Calculated properties

a collision-limit estimate on CCSD(T)//PBE0-D3(BJ) predicts that the gas-phase reaction Re(SiH3)(CO)5 → Re(CO)5 + SiH3 (remark: not checked against measurements) has a maximum possible log10 k∞ at 200 °C, k∞ in s⁻¹ of -13.5, a maximum possible log10 k∞ at 300 °C, k∞ in s⁻¹ of -7.8 and a maximum possible log10 k∞ at 400 °C, k∞ in s⁻¹ of -3.9. a collision-limit estimate on ωB97M-V//PBE0-D3(BJ) gives the gas-phase reaction GeF4(NMe3) → GeF4 + NMe3 (remark: not checked against measurements) a maximum possible log10 k∞ at 200 °C, k∞ in s⁻¹ of 8.3, a maximum possible log10 k∞ at 300 °C, k∞ in s⁻¹ of 10.1 and a maximum possible log10 k∞ at 400 °C, k∞ in s⁻¹ of 11.3. a collision-limit estimate on CCSD(T)//PBE0-D3(BJ) gives the gas-phase reaction NiMe2(cod) → NiMe(cod) + Me (cod: 1,5-cyclooctadiene) (remark: not checked against measurements; a large T1 diagnostic) a maximum possible log10 k∞ at 200 °C, k∞ in s⁻¹ of -3.9, a maximum possible log10 k∞ at 300 °C, k∞ in s⁻¹ of 0.2 and a maximum possible log10 k∞ at 400 °C, k∞ in s⁻¹ of 3.0. a collision-limit estimate on CCSD(T)//PBE0-D3(BJ) gives the gas-phase reaction AlMe(OH)2 → AlMe(OH) + OH (remark: not checked against measurements) a maximum possible log10 k∞ at 200 °C, k∞ in s⁻¹ of -41.9, a maximum possible log10 k∞ at 300 °C, k∞ in s⁻¹ of -31.4 and a maximum possible log10 k∞ at 400 °C, k∞ in s⁻¹ of -24.1. a collision-limit estimate on r2SCAN-D4//PBE0-D3(BJ) predicts that the gas-phase reaction Pt(CO)3(NH3) → Pt(CO)2(NH3) + CO (remark: not checked against measurements) has a maximum possible log10 k∞ at 200 °C, k∞ in s⁻¹ of 8.7, a maximum possible log10 k∞ at 300 °C, k∞ in s⁻¹ of 10.3 and a maximum possible log10 k∞ at 400 °C, k∞ in s⁻¹ of 11.4. a collision-limit estimate on ωB97M-V//PBE0-D3(BJ) predicts that the gas-phase reaction InCl2(NEt2) → InCl2 + NEt2 (remark: not checked against measurements) has a maximum possible log10 k∞ at 200 °C, k∞ in s⁻¹ of -6.3, a maximum possible log10 k∞ at 300 °C, k∞ in s⁻¹ of -1.8 and a maximum possible log10 k∞ at 400 °C, k∞ in s⁻¹ of 1.4. a collision-limit estimate on r2SCAN-D4//PBE0-D3(BJ) predicts that the gas-phase reaction [In(SiH3)3]2 → 2 In(SiH3)3 (remark: not checked against measurements) has a maximum possible log10 k∞ at 200 °C, k∞ in s⁻¹ of 10.2, a maximum possible log10 k∞ at 300 °C, k∞ in s⁻¹ of 11.7 and a maximum possible log10 k∞ at 400 °C, k∞ in s⁻¹ of 12.8. a collision-limit estimate on PBE0-D3(BJ) predicts that the gas-phase reaction ZrCl4(NH3) → ZrCl4 + NH3 (remark: not checked against measurements) has a maximum possible log10 k∞ at 200 °C, k∞ in s⁻¹ of 6.9, a maximum possible log10 k∞ at 300 °C, k∞ in s⁻¹ of 8.6 and a maximum possible log10 k∞ at 400 °C, k∞ in s⁻¹ of 9.8. a collision-limit estimate on PBE0-D3(BJ) gives the gas-phase reaction AsH2(OH) → AsH2 + OH (remark: not checked against measurements) a maximum possible log10 k∞ at 200 °C, k∞ in s⁻¹ of -16.9, a maximum possible log10 k∞ at 300 °C, k∞ in s⁻¹ of -10.9 and a maximum possible log10 k∞ at 400 °C, k∞ in s⁻¹ of -6.7. a collision-limit estimate on ωB97M-V//PBE0-D3(BJ) gives the gas-phase reaction SiCl(OMe)3 → SiCl(OMe)2 + OMe (remark: not checked against measurements) a maximum possible log10 k∞ at 200 °C, k∞ in s⁻¹ of -36.8, a maximum possible log10 k∞ at 300 °C, k∞ in s⁻¹ of -26.9 and a maximum possible log10 k∞ at 400 °C, k∞ in s⁻¹ of -20.0. a collision-limit estimate on ωB97M(2)//PBE0-D3(BJ) gives the gas-phase reaction Zn(OH) → Zn + OH (remark: not checked against measurements) a maximum possible log10 k∞ at 200 °C, k∞ in s⁻¹ of -5.4, a maximum possible log10 k∞ at 300 °C, k∞ in s⁻¹ of -1.9 and a maximum possible log10 k∞ at 400 °C, k∞ in s⁻¹ of 0.6. a collision-limit estimate on r2SCAN-D4//PBE0-D3(BJ) gives the gas-phase reaction InH2Et → InHEt + H (remark: not checked against measurements) a maximum possible log10 k∞ at 200 °C, k∞ in s⁻¹ of -14.9, a maximum possible log10 k∞ at 300 °C, k∞ in s⁻¹ of -9.4 and a maximum possible log10 k∞ at 400 °C, k∞ in s⁻¹ of -5.5. a collision-limit estimate on ωB97M(2)//PBE0-D3(BJ) gives the gas-phase reaction Mo(NEtMe)6 → Mo(NEtMe)5 + NEtMe (remark: not checked against measurements; the functionals disagree widely) a maximum possible log10 k∞ at 200 °C, k∞ in s⁻¹ of 2.6, a maximum possible log10 k∞ at 300 °C, k∞ in s⁻¹ of 6.0 and a maximum possible log10 k∞ at 400 °C, k∞ in s⁻¹ of 8.4. a collision-limit estimate on CCSD(T)//PBE0-D3(BJ) gives the gas-phase reaction GeMe3(vinyl) → GeMe3 + vinyl (remark: not checked against measurements) a maximum possible log10 k∞ at 200 °C, k∞ in s⁻¹ of -22.1, a maximum possible log10 k∞ at 300 °C, k∞ in s⁻¹ of -14.9 and a maximum possible log10 k∞ at 400 °C, k∞ in s⁻¹ of -9.9. a collision-limit estimate on ωB97M(2)//PBE0-D3(BJ) predicts that the gas-phase reaction Sr(triaz)2 → Sr(triaz) + triaz (triaz: 1,3-diisopropyltriazenido) (remark: not checked against measurements) has a maximum possible log10 k∞ at 200 °C, k∞ in s⁻¹ of -23.7, a maximum possible log10 k∞ at 300 °C, k∞ in s⁻¹ of -15.9 and a maximum possible log10 k∞ at 400 °C, k∞ in s⁻¹ of -10.5. a collision-limit estimate on PBE0-D3(BJ) gives the gas-phase reaction SiCl3(NHtBu) → SiCl3 + NHtBu (remark: not checked against measurements) a maximum possible log10 k∞ at 200 °C, k∞ in s⁻¹ of -25.9, a maximum possible log10 k∞ at 300 °C, k∞ in s⁻¹ of -17.8 and a maximum possible log10 k∞ at 400 °C, k∞ in s⁻¹ of -12.2. a collision-limit estimate on ωB97M-V//PBE0-D3(BJ) gives the gas-phase reaction ZrH(NMe2)3 → Zr(NMe2)3 + H (remark: not checked against measurements) a maximum possible log10 k∞ at 200 °C, k∞ in s⁻¹ of -19.7, a maximum possible log10 k∞ at 300 °C, k∞ in s⁻¹ of -13.4 and a maximum possible log10 k∞ at 400 °C, k∞ in s⁻¹ of -9.0. a collision-limit estimate on ωB97M-V//PBE0-D3(BJ) gives the gas-phase reaction POCl3 → POCl2 + Cl (remark: not checked against measurements) a maximum possible log10 k∞ at 200 °C, k∞ in s⁻¹ of -22.2, a maximum possible log10 k∞ at 300 °C, k∞ in s⁻¹ of -15.2 and a maximum possible log10 k∞ at 400 °C, k∞ in s⁻¹ of -10.3. a collision-limit estimate on r2SCAN-D4//PBE0-D3(BJ) gives the gas-phase reaction LiMe → Li + Me (remark: not checked against measurements) a maximum possible log10 k∞ at 200 °C, k∞ in s⁻¹ of -3.7, a maximum possible log10 k∞ at 300 °C, k∞ in s⁻¹ of -0.3 and a maximum possible log10 k∞ at 400 °C, k∞ in s⁻¹ of 2.1. a collision-limit estimate on r2SCAN-D4//PBE0-D3(BJ) gives the gas-phase reaction MoCp(CO)2(NO) → MoCp(CO)2 + NO (remark: not checked against measurements; a ground state's spin is unsure) a maximum possible log10 k∞ at 200 °C, k∞ in s⁻¹ of -21.8, a maximum possible log10 k∞ at 300 °C, k∞ in s⁻¹ of -14.6 and a maximum possible log10 k∞ at 400 °C, k∞ in s⁻¹ of -9.6. a collision-limit estimate on CCSD(T)//PBE0-D3(BJ) gives the gas-phase reaction WF5(OH) → WF5 + OH (remark: not checked against measurements) a maximum possible log10 k∞ at 200 °C, k∞ in s⁻¹ of -26.1, a maximum possible log10 k∞ at 300 °C, k∞ in s⁻¹ of -18.4 and a maximum possible log10 k∞ at 400 °C, k∞ in s⁻¹ of -13.0. a collision-limit estimate on r2SCAN-D4//PBE0-D3(BJ) gives the gas-phase reaction Se(OMe)2 → Se(OMe) + OMe (remark: not checked against measurements) a maximum possible log10 k∞ at 200 °C, k∞ in s⁻¹ of -5.5, a maximum possible log10 k∞ at 300 °C, k∞ in s⁻¹ of -1.3 and a maximum possible log10 k∞ at 400 °C, k∞ in s⁻¹ of 1.7. a collision-limit estimate on ωB97M(2)//PBE0-D3(BJ) gives the gas-phase reaction BCl(OH)2 → BCl(OH) + OH (remark: not checked against measurements) a maximum possible log10 k∞ at 200 °C, k∞ in s⁻¹ of -49.2, a maximum possible log10 k∞ at 300 °C, k∞ in s⁻¹ of -37.3 and a maximum possible log10 k∞ at 400 °C, k∞ in s⁻¹ of -29.0. a collision-limit estimate on PBE0-D3(BJ) predicts that the gas-phase reaction Mo(NtBu)2(Me-amd)2 → Mo(NtBu)2(Me-amd) + Me-amd (Me-amd: N,N'-dimethylacetamidinato) (remark: not checked against measurements) has a maximum possible log10 k∞ at 200 °C, k∞ in s⁻¹ of -8.4, a maximum possible log10 k∞ at 300 °C, k∞ in s⁻¹ of -3.2 and a maximum possible log10 k∞ at 400 °C, k∞ in s⁻¹ of 0.5.